formula	space group	case	method	remark	result
Mo(110) (clean surface)	-	Si atom (in SiH3; bonded to 3 H, and to 3 Mo of the surface) of the adsorbed product of the step SiH3(NiPr2) → SiH3* + NiPr2*, coverage 0.89 per nm²	RPBE ΔSCF on r2SCAN+rVV10 geometries	not checked against measurements; the product may have lower forms	Si 2p3/2 CLS (reference: Si bonded to 3 H and N in SiH3(NiPr2) gas, WF of the adsorbate-free surface added) -2.15 eV
Ca2Pd3Sb4	I4/mmm	r2SCAN structure	r2SCAN with spin–orbit coupling + Boltzmann transport with a constant relaxation time	the same calculation in r2SCAN missed its lab check on Hall coefficients for a constant mean free path; a component's sign depends on the scattering that is assumed; may not be converged; so anisotropic that a polycrystal's value can lie far from the mean	low-field ordinary Hall constant at 295 K for a field applied along the a direction (positive if hole-like) 0.933 ×10⁻¹⁰ m³/C; normal Hall coefficient at 295 K in a weak magnetic field parallel to c (negative for n-type conduction) -3.18 ×10⁻¹⁰ m³/C; orientation-averaged normal Hall coefficient at 295 K (low field, negative for n-type conduction) -0.438 ×10⁻¹⁰ m³/C
O vacancy holding two H in amorphous In-Ga-Zn oxide (In:Ga:Zn = 3:2:1)	-	mean over sites, Fermi level at the conduction band minimum, against ½O2 and ½H2	HSE06 (relaxed in HSE06)	a learned potential made the glass; not checked against measurements	E_f (q = +2) 2.51 eV; E_f (q = 0) 3.91 eV
amorphous InGaZnO4	-	O atom (neighbours Ga at 1.82 Å (which has 4 O), Zn at 2.01 Å (4 O), In at 2.06 Å (4 O); 2.95 Å from the defect) at an O vacancy (charge +1; the missing O was bonded to 3 In and 1 Ga; nearest metals In at 2.1 Å, In at 2.2 Å, In at 2.3 Å, Ga at 2.3 Å and Ga at 3.3 Å)	HSE06 on r2SCAN geometries	not checked against measurements; a learned potential made the glass; it may ionize in a larger cell; this form is never the stable one in HSE06	A_iso(¹⁷O) -34.1 MHz; principal ¹⁷O HFCC (smallest in magnitude) -26.0 MHz; principal value of A(¹⁷O) with the second-largest magnitude -26.1 MHz; ¹⁷O hyperfine coupling A_zz (largest-magnitude principal value) -50.0 MHz